First-principles data

According to r2SCAN meta-GGA, orthorhombic As$_2$O$_3$ (space group #36) has an optical dielectric constant calculated with r2SCAN of 3.42.